First-principles data

## Pd2Al3 in P-3m1, No. 164, freestanding NW (wire axis ∥ [0001], D = 0.63 nm), 10-atom Al6Pd4 repeat unit
RPBE on rescaled r2SCAN geometries results
Fermi-level density of states D(EF) after broadening (EF lying in the energy gap): 0.0070 states/(eV atom)

## Al in Fm-3m, No. 225, random substitution of aluminum by zirconium, concentration of 5.8 per 100 host sites
LDA on PBEsol geometries results
Fermi-level DOS per atom: 0.43 states/(eV atom)

## amorphous phase of Ni30Al45O25, formed by rapid cooling of the melt
DFT (PBEsol) results
remark: its elements have begun to separate, so it may depend on the cell's size; a learned potential made the glass
g(EF): 0.30 states/(eV atom)

## W in Im-3m, No. 229, random substitution of tungsten by tantalum, concentration of 12.0 per 100 host sites
LDA on PBEsol geometries results
Fermi-level DOS per atom: 0.37 states/(eV atom)